r²SCAN run on D8m Mo5Si3, P as a dilute alloying solute (remark: it replaces Si; with a chemical potential of -0.75 eV for the replaced atom) finished: dissolution energy from the elemental solute = -0.71 eV
HSE run on CuP15 (P-1), (001) surface, P-terminated, with 2 P beneath, from the bulk band edges finished: electron affinity (EA) = 3.81 eV
r2SCAN with HSE06 band edges run on Cu2MgSiTeSe3 (Cm), P replacing Si finished: ZPL position for hole capture by a center of charge 0 = 0.92 eV, lattice relaxation energy for hole capture by the 0 charge state = 0.17 eV, mean phonon energy ħω for hole capture at q = 0 = 21 meV, HR factor S, lower limit (h⁺ capture, charge state 0) = 8.3, ΔEb (classical, nonradiative hole capture, q = 0) = 0.80 eV, luminescence band maximum for radiative capture of a hole by the defect with charge 0 = 0.74 eV
r2SCAN with HSE06 band edges run on La2Cu2O2TeS (P4mm), F replacing Te, growth conditions most conducive to defect formation finished: defect formation energy at mid-gap = 1.57 eV
r²SCAN run on Zr3Al3C5 (P63/mmc), (0001) surface, Al-terminated, with C beneath and, on the other side, AlC-terminated, with Al beneath finished: surface energy γ̄ (mean of top and bottom surfaces) = 1.78 J/m², average of the principal surface stresses (mean of both faces, tension positive) = 2.5 N/m
r2SCAN+rVV10 run on Y2Ru (I4/mmm) finished: mean atomic volume = 24.9 Å³ per atom
r2SCAN with HSE06 band edges run on SrCu2O4 (I41/a), O vacancy (remark: further charges may be stable) finished: number of unpaired electrons in the +2 charge state = 0.00, number of unpaired electrons in the +1 charge state = 1, number of unpaired electrons in the 0 charge state = 2
HSE run on C2H3KS3 (P21/c), (101) surface, ending in H over H (out of CH), CH (out of KCHS), S, S, KS (out of KCHS), C (out of CH) and H, from the bulk band edges finished: ionisation energy = 5.75 eV
r2SCAN with HSE06 band edges run on Mg5CdO6 (C2/m), N replacing O, Wyckoff 4i, at 0.24 0 0.77 in direct coordinates finished: (1+/0) charge transition level above the VBM = 0.97 eV, (1+/0) charge transition level below the CBM = 3.59 eV, (0/1-) charge transition level above the VBM = 1.92 eV, (0/1-) charge transition level below the CBM = 2.63 eV
r2SCAN with HSE06 band edges run on orthorhombic CaBi2Ta2O9, Pb replacing Bi finished: PL FWHM (300 K, electron capture, initial charge 0) = 0.62 eV
HSE run on ZrO2 (P42/nmc), (001) surface, ending in O over Zr, from the bulk band edges finished: ionisation energy = 8.92 eV
HSE run on TlCrO3 (Pnma), (010) surface, ending in TlO over O, from the bulk band edges finished: electron affinity (EA) = 3.90 eV
r²SCAN run on Ta4N5 (I4/m), Si as a dilute alloying solute (remark: it replaces Ta) finished: enthalpy of dissolution per solute atom at saturation = 2.76 eV, volume change ΔV = -4.6 Å³ per solute atom
r2SCAN+rVV10 with HSE06 band edges run on orpiment (As2S3) (P21/c), Pr replacing As, at (0.1, 0.31, 0.23), Wyckoff 4e, for the growth condition that minimizes the defect's E_f (remark: further charges may be stable) finished: formation energy E_f of the defect with charge +2 for a Fermi level at the top of the valence band = -0.24 eV, formation energy E_f of the defect with charge 0 for a Fermi level at the top of the valence band = 1.22 eV, formation energy E_f of the defect with charge -1 for a Fermi level at the top of the valence band = 3.50 eV
HSE run on 4H-SiC (P63mc), As on Si's site next to Cl on C's site finished: binding energy of the complex ((As_Si-Cl_C) (q = +3) formed from As_Si (q = +1) + Cl_C (q = +2), positive means attraction) = -0.45 eV, binding energy of the complex ((As_Si-Cl_C) (q = +2) formed from As_Si (q = +1) + Cl_C (q = +1), positive means attraction) = 0.88 eV, binding energy of the complex ((As_Si-Cl_C) (q = +1) formed from As_Si (q = +1) + Cl_C (q = 0), positive means attraction) = 1.11 eV, binding energy of the complex ((As_Si-Cl_C) (q = 0) formed from As_Si (q = +1) + Cl_C (q = -1), positive means attraction) = 1.39 eV, binding energy of the complex ((As_Si-Cl_C) (q = -1) formed from As_Si (q = +1) + Cl_C (q = -1) + e⁻, positive means attraction) = 1.42 eV
HSE run on ZnWF6 (R-3), (01-12) surface, terminated by a half-occupied layer of F, with 2 F and ZnW beneath, from the bulk band edges finished: electron affinity (EA) = 4.88 eV